Formula  Symmetry  System  Method  Remark  Result
Al2PAs  #160  (0001) plane strained biaxially by +0.5%  GGA-PBEsol  -  static permittivity 11.1
GeBiSbTe4  #119  at a pressure of 0.5 GPa  PW91  -  volume 33.6 Å³ per atom
Zn5Ga3  #166  -  GGA-PBEsol  -  energy of formation 0.03 eV per atom
V2Mo2O11  #166  -1% [0001] uniaxial strain  PBE+D3(BJ)  -  mean electron mass 0.65 electron masses
GeBi2S2Te2  #119  at a pressure of 4 GPa  MACE-MPA-0 (machine-learned potential)  -  volume 28.1 Å³ per atom
YCI  -  two-dimensional (2D) nanosheet, +1% uniaxial strain along the shortest lattice vector  GGA-PBE  -  lattice constant a 3.950 Å; lattice constant b 7.320 Å; mean distance to the nearest neighbour 2.261 Å; height between the outermost atoms 6.929 Å; shortest distance from C to its first shell of neighbours 1.327 Å; longest distance from C to its first shell of neighbours 1.327 Å
AlCdInO4  R3m  at 7.5 GPa  r²SCAN  -  computed smallest direct gap 1.754 eV
NbZrCrN3  #107  -  SevenNet-0 (machine-learned potential)  not the ground state; without LO-TO splitting  top optical phonon 510 cm⁻¹
Li3Hg  Fm-3m  +1.6% biaxial strain in the (110) plane, other dimensions held  revPBE+D3(BJ)  -  density of states within about 0.2 eV of the Fermi level 0.419 states/eV per atom; mean Fermi velocity 7.890 10⁵ m/s
MgCo22C6  #225  -  GGA-PBE  -  energy of formation 0.13 eV per atom
ReTcB4  #12  -  MACE-MPA-0 (machine-learned potential)  -  lowest optical phonon at the zone centre (negative if imaginary) 121.7 cm⁻¹
Pd3AuCu4  #25  -  r²SCAN  -  computed band gap 0.00 eV